Within DFT (PBE), a (100)-oriented Hf2Zr4C3N3 surface (C2/m, no. 12) (film thickness 4.9 Å) is found to have a mean distance to the nearest neighbour of 2.236 Å, a distance between the film's outermost nuclei of 3.283 Å and a shortest distance between two atoms of 2.174 Å. The (010) surface of CoPt2Ni2 (Imm2) (5.4 Å film) was studied in DFT (PBEsol), where its mean distance to the nearest neighbour equals 2.449 Å, its distance between the film's outermost nuclei equals 3.678 Å and its shortest distance between two atoms equals 2.366 Å. Within DFT (PBEsol), the (001) surface of W2Mo (I4/mmm) (9.4 Å film) is found to have a mean distance to the nearest neighbour of 2.648 Å, a distance between the film's outermost nuclei of 7.529 Å and a shortest distance between two atoms of 2.616 Å. Within DFT (PBEsol), the (001) surface of TaW6 (C2/m) (14.0 Å film) is found to have a mean distance to the nearest neighbour of 2.671 Å, a distance between the film's outermost nuclei of 12.64 Å and a shortest distance between two atoms of 2.588 Å. Within DFT (PBEsol), a (100)-oriented FeB-type zirconium monosilicide surface (film thickness 6.9 Å) is found to have a mean distance to the nearest neighbour of 2.547 Å, a distance between the film's outermost nuclei of 5.365 Å and a shortest distance between two atoms of 2.424 Å. Within DFT (PBEsol), a (110)-oriented full-Heusler MnCo2Sb surface (film thickness 6.3 Å) is found to have a mean distance to the nearest neighbour of 2.463 Å, a distance between the film's outermost nuclei of 4.568 Å and a shortest distance between two atoms of 2.365 Å. A freestanding sheet of tantalum(IV) telluride (TaTe2) (P63/mmc, no. 194) (3-layer stack) was studied in PBE+D3(BJ), where its mean distance to the nearest neighbour equals 2.784 Å, its height between the outermost atoms equals 16.94 Å and its mean spacing of the layers equals 6.614 Å. The (100) surface of WGeSi (P4/nmm) (11.4 Å film) was studied in DFT (PBEsol), where its mean distance to the nearest neighbour equals 2.583 Å, its distance between the film's outermost nuclei equals 10.12 Å and its shortest distance between two atoms equals 2.503 Å. a (010)-oriented ordered Mg0.5Zn0.5O surface (C2/m, no. 12) (film thickness 6.1 Å) was studied in DFT (PBE), where its mean distance to the nearest neighbour equals 2.006 Å, its distance between the film's outermost nuclei equals 4.830 Å and its shortest distance between two atoms equals 1.970 Å. Within DFT (r2SCAN), a (010)-oriented ordered In0.75Ga0.25As0.5Sb0.5 surface (Cm, no. 8) (film thickness 4.4 Å) is found to have a mean distance to the nearest neighbour of 2.566 Å, a distance between the film's outermost nuclei of 2.955 Å and a shortest distance between two atoms of 2.431 Å. Within DFT (LDA), the (110) surface of rutile TiO2 (P42/mnm) (16.1 Å film) is found to have a mean distance to the nearest neighbour of 1.879 Å, a distance between the film's outermost nuclei of 15.42 Å and a shortest distance between two atoms of 1.800 Å. a (100)-oriented Ga2NAs surface (Pmn21, no. 31) (film thickness 5.4 Å) was studied in DFT (r2SCAN), where its mean distance to the nearest neighbour equals 2.042 Å, its distance between the film's outermost nuclei equals 4.546 Å and its shortest distance between two atoms equals 1.873 Å. A freestanding sheet of boron nitride (BN) (P-6m2, no. 187) (4-layer stack) was studied in rev-vdW-DF2, where its mean distance to the nearest neighbour equals 1.450 Å, its height between the outermost atoms equals 9.795 Å and its mean spacing of the layers equals 3.265 Å. A sheet of HfZrSe2Te2 (P2/m) (2 layers) was studied in r²SCAN+D3(BJ), where its mean distance to the nearest neighbour equals 2.743 Å, its height between the outermost atoms equals 10.24 Å and its mean spacing of the layers equals 6.586 Å. a (010)-oriented Sb4AsPS4 surface (Cm, no. 8) (film thickness 7.9 Å) was studied in DFT (PBEsol), where its mean distance to the nearest neighbour equals 2.468 Å, its distance between the film's outermost nuclei equals 6.848 Å and its shortest distance between two atoms equals 2.333 Å. a (100)-oriented Sc2GaAl3N6 surface (C2/m, no. 12) (film thickness 9.1 Å) was studied in DFT (PBE), where its mean distance to the nearest neighbour equals 1.975 Å, its distance between the film's outermost nuclei equals 7.627 Å and its shortest distance between two atoms equals 1.897 Å. Within DFT (PBE), a (10-11)-oriented α-zirconium surface (film thickness 19.7 Å) is found to have a mean distance to the nearest neighbour of 3.122 Å, a distance between the film's outermost nuclei of 17.39 Å and a shortest distance between two atoms of 3.070 Å. Within DFT (PBEsol), a (0001)-oriented ilmenite-type lithium metaniobate surface (R-3, no. 148) (film thickness 4.7 Å) is found to have a mean distance to the nearest neighbour of 1.899 Å, a distance between the film's outermost nuclei of 3.120 Å and a shortest distance between two atoms of 1.891 Å. Within DFT (PBE), the (001) surface of Sr2CuO3 (Immm) (19.0 Å film) is found to have a mean distance to the nearest neighbour of 2.151 Å, a distance between the film's outermost nuclei of 16.57 Å and a shortest distance between two atoms of 1.945 Å. Within DFT (PBEsol), a (110)-oriented B2 HfCo surface (film thickness 6.6 Å) is found to have a mean distance to the nearest neighbour of 2.604 Å, a distance between the film's outermost nuclei of 4.435 Å and a shortest distance between two atoms of 2.506 Å. a (11-20)-oriented VSiC2 surface (P3m1, no. 156) (film thickness 6.2 Å) was studied in DFT (PBEsol), where its mean distance to the nearest neighbour equals 1.847 Å, its distance between the film's outermost nuclei equals 4.832 Å and its shortest distance between two atoms equals 1.795 Å. The (11-20) face of distrontium nitride (Sr2N) (R-3m, no. 166) (film thickness 3.8 Å) was studied in DFT (PBEsol), where its mean distance to the nearest neighbour equals 2.344 Å, its distance between the film's outermost nuclei equals 2.107 Å and its shortest distance between two atoms equals 2.344 Å. A freestanding sheet of TaSeTe (R3m, no. 160) (4-layer stack) was studied in PBE+D3(BJ), where its mean distance to the nearest neighbour equals 2.660 Å, its height between the outermost atoms equals 23.12 Å and its mean spacing of the layers equals 6.533 Å. a (010)-oriented Li4AlTaO6 surface (Amm2, no. 38) (film thickness 5.2 Å) was studied in DFT (PBEsol), where its mean distance to the nearest neighbour equals 1.850 Å, its distance between the film's outermost nuclei equals 3.769 Å and its shortest distance between two atoms equals 1.733 Å.